Calculated properties

formula; symmetry; theory; ΔEf [eV atom⁻¹]
trigonal ReMoSSe3; P3m1; rVV10; -0.39